Zn(C₃H₆NO₃)(H₂O)₄⁺ (aq), octahedral, singlet, ligand bound by 1 amine N and 1 carboxyl O, protonated at alcohol O; ligand, in any protonation state: L-serinate by B3LYP-D4/C-PCM with 12 explicit outer waters → avg. d(Zn–O_carboxyl) 2.112 Å, average distance from zinc to the coordinated amino nitrogen 2.138 Å, average zinc–water bond length 2.157 Å, total number of HBs donated to the outer solvating waters 9, number of hydrogen bonds donated to the solute by outer-shell water molecules 5